First-principles data

Compound & Space group & Case & Theory & Margin from the conduction edge up to the lowest empty d level by G0W0 from r2SCAN+U with spin-orbit coupling [eV] \\
\hline
O3VZn & C2/c, monoclinic & start: r²SCAN+U & spin-polarised G0W0 from r²SCAN+U (with r²SCAN+U's spin-orbit coupling added) & 0.00 \\